DFT results

Within ωB97M-V//ωB97X-D3(BJ), the gas-phase dissociation NbCl4(NEtMe)⁺ → NbCl4 + NEtMe⁺ (rearranged) (remark: not checked against measurements; the ion is at best metastable) is found to have a dissociation energy (T = 0 K) of -0.86 eV.
Within ωB97M-V//ωB97X-D3(BJ), the gas-phase dissociation ScPhCl2⁺ (rearranged) → ScCl2⁺ + Ph (remark: not checked against measurements) is found to have a dissociation energy (T = 0 K) of 2.53 eV.
Within ωB97M-V//ωB97X-D3(BJ), the gas-phase dissociation SiF3(hmds)⁻ → SiF2(hmds)⁻ + F (hmds: bis(trimethylsilyl)amido) (remark: not checked against measurements; the ion is at best metastable; a dipole-bound anion wouldn't show in this basis) is found to have a dissociation energy (T = 0 K) of 4.15 eV.
Within ωB97M-V//ωB97X-D3(BJ), the gas-phase dissociation ScH(OiPr)2⁻ → ScH(OiPr)⁻ + OiPr (remark: not checked against measurements) is found to have a dissociation energy (T = 0 K) of 4.80 eV.
the gas-phase dissociation PCl2(hmds)⁻ → PCl(hmds) + Cl⁻ (hmds: bis(trimethylsilyl)amido) was studied in ωB97M-V//ωB97X-D3(BJ) (remark: not checked against measurements), where its dissociation energy (T = 0 K) equals 0.96 eV.
Within ωB97M-V//ωB97X-D3(BJ), the gas-phase dissociation Ti(OtBu)4⁻ → Ti(OtBu)3⁻ + OtBu (remark: not checked against measurements) is found to have a dissociation energy (T = 0 K) of 4.55 eV.
the gas-phase dissociation La(OH)(OEt)2⁺ → La(OEt)2 + OH⁺ was studied in ωB97M-V//ωB97X-D3(BJ) (remark: not checked against measurements), where its dissociation energy (T = 0 K) equals 10.02 eV.
Within ωB97M-V//ωB97X-D3(BJ), the gas-phase dissociation GaCl2(hfac)⁺ → GaCl(hfac) + Cl⁺ (hfac: hexafluoroacetylacetonato) (remark: not checked against measurements) is found to have a dissociation energy (T = 0 K) of 7.26 eV.
Within ωB97M-V//ωB97X-D3(BJ), the gas-phase dissociation ScCl2(OtBu)⁺ → ScCl(OtBu) + Cl⁺ (remark: not checked against measurements) is found to have a dissociation energy (T = 0 K) of 8.66 eV.